Calculated properties

Co2Pd3Si10 in I4/mmm, +0.8% biaxial strain in the (001) plane by vdW-DF -> mean density of states in a window of roughly ±0.4 eV centred on EF 0.339 states/eV per atom, strain energy 0.556 meV per atom, average in-plane normal stress (+ tensile, − compressive) 0.595 GPa
orthorhombic dicobalt silicide, antiferromagnetic order between adjacent (010) planes by DFT-LDA -> mean density of states in a window of roughly ±0.4 eV centred on EF 1.063 states/eV per atom, maximum atom-resolved spin moment 0.000 μ_B
RuMn3Te8 in R-3 by GGA-PBEsol -> mean density of states in a window of roughly ±0.4 eV centred on EF 0.703 states/eV per atom, spin polarization around the Fermi energy -70.27 %, maximum atom-resolved spin moment 1.373 μ_B
cubic LiCuTi4S8 in F-43m, no. 216, uniaxial strain ∥ [111]: +2%, transverse dimensions constant by GFN1-xTB (tight binding) -> mean density of states in a window of roughly ±0.4 eV centred on EF 0.928 states/eV per atom, strain energy 2.579 meV per atom, longitudinal stress in uniaxial tension (+) or compression (−) 2.167 GPa
cubic ordered Ta0.5Nb0.5C in Fd-3m, no. 227 by GGA-PBEsol -> mean density of states in a window of roughly ±0.4 eV centred on EF 0.330 states/eV per atom
monoclinic Li3Co2AuO6 in C2/m, no. 12 by GGA-PBEsol (remark: doubtful) -> mean density of states in a window of roughly ±0.4 eV centred on EF 0.501 states/eV per atom
hexagonal Na8InHg3Pb4 in P-6m2, no. 187, biaxially strained by +3% in the (0001) plane by DFT-LDA -> mean density of states in a window of roughly ±0.4 eV centred on EF 0.266 states/eV per atom, strain energy 11.69 meV per atom, average in-plane normal stress (+ tensile, − compressive) 2.260 GPa
orthorhombic ordered Sn0.75Si0.25Se2 in Immm, no. 71 by DFT-LDA -> mean density of states in a window of roughly ±0.4 eV centred on EF 0.412 states/eV per atom
TaNbCo4 in P-3m1, -1% biaxial strain in the (0001) plane by GGA-PBE -> mean density of states in a window of roughly ±0.4 eV centred on EF 1.479 states/eV per atom, spin polarization around the Fermi energy -6.86 %, maximum atom-resolved spin moment 0.530 μ_B, strain energy 3.738 meV per atom, average in-plane normal stress (+ tensile, − compressive) -4.059 GPa
monoclinic TiTaSi4 in P2_1/m, no. 11, biaxially strained by -1% in the (001) plane by DFT-LDA -> mean density of states in a window of roughly ±0.4 eV centred on EF 0.399 states/eV per atom, strain energy 2.720 meV per atom, average in-plane normal stress (+ tensile, − compressive) -2.955 GPa
orthorhombic Ta2W3Ge2Si8 in Fmm2, no. 42 by r2SCAN+SOC -> mean density of states in a window of roughly ±0.4 eV centred on EF 0.237 states/eV per atom
monoclinic Ti4Mo4C5 in Cm, no. 8, (010) biaxial strain, ε∥ = +2%, ε⊥ = 0 by GGA-PBE -> mean density of states in a window of roughly ±0.4 eV centred on EF 0.548 states/eV per atom, strain energy 14.95 meV per atom, average in-plane normal stress (+ tensile, − compressive) 9.414 GPa
tetragonal VO2 (vanadium dioxide) in I4/m, no. 87 by GGA-PBE (remark: doubtful: the average over energy may be far from the value at the Fermi level itself, and can even change the other way) -> mean density of states in a window of roughly ±0.4 eV centred on EF 0.484 states/eV per atom, spin polarization around the Fermi energy 92.79 %
cubic K3W4O12 in Im-3m, no. 229 by GGA-PBE -> mean density of states in a window of roughly ±0.4 eV centred on EF 0.174 states/eV per atom
trigonal TiTa5Al2C4 in P3m1, no. 156, uniaxial strain ∥ [11-20]: -2.4% by DFT-LDA -> mean density of states in a window of roughly ±0.4 eV centred on EF 0.279 states/eV per atom, strain energy 9.753 meV per atom, longitudinal stress in uniaxial tension (+) or compression (−) -9.871 GPa
rhombohedral Al7CCl12 in R-3, no. 148 by PBE+D3(BJ) (remark: doubtful) -> mean density of states in a window of roughly ±0.4 eV centred on EF 0.182 states/eV per atom